Computed values

formula & symmetry & method & result \\
\hline
BaSn$_{2}$ & P6$_{3}$/mmc & DFT-r2SCAN & interband imaginary permittivity ε″ at 3 eV 18; interband imaginary permittivity ε″ at 5 eV 6.4 \\
Hf$_{2}$MoGa$_{5}$ & I4/mmm & DFT-r2SCAN & first-neighbor distance r(Ga–Ga) 2.86 angstrom; minimum hafnium–gallium bond distance d$_{min}$ 2.86 angstrom; minimum hafnium–molybdenum bond distance d$_{min}$ 2.86 angstrom \\
C$_{5}$H$_{10}$Cl$_{2}$O$_{2}$ & Cc & DFT-HSE06 & calculated E$_{g}$ 7.15 eV \\
RbTmBeS$_{3}$ & Cmcm & DFT-r2SCAN & energy separation ΔE to the next valence band 0.00 eV \\
Zr$_{2}$AgZn & P4/mmm & DFT-r2SCAN & bare plasma frequency ω$_{pl}$ 4.78 eV; root-mean-square Fermi velocity 4.63 ×10⁵ m/s; ρλ 10.9 ×10⁻¹⁶ Ω m²; lowest Drude plasma frequency 4.06 eV; largest principal value of ω$_{p}$ 5.10 eV; resistivity–mean free path product along the best axis 9.36 ×10⁻¹⁶ Ω m² \\
Ti$_{2}$Ir$_{3}$Zn$_{2}$ & C2/m & DFT-r2SCAN & volume-specific absorption cross-section σ$_{abs}$/V of a small sphere in H₂O (400–700 nm) 8.4 μm²/μm³; volume-specific absorption cross-section σ$_{abs}$/V of a small sphere in H₂O (700–1350 nm) 3.9 μm²/μm³ \\
Sc$_{3}$HfIr$_{4}$ & I4/mmm & DFT-r2SCAN & per-atom electron population of the occupied Sc(3d) states 1.8; E$_{F}$-referenced center of mass of the occupied Sc 3d partial DOS -3.28 eV; per-atom electron population of the occupied Hf(5d) states 3.0; E$_{F}$-referenced center of mass of the occupied Hf 5d partial DOS -3.73 eV; per-atom electron population of the occupied Ir(5d) states 8.1; E$_{F}$-referenced center of mass of the occupied Ir 5d partial DOS -3.39 eV \\
Sr2Rh3Pt & R-3m & DFT-r2SCAN & net magnetization 0.018 T; spin polarization at the Fermi level -22 % \\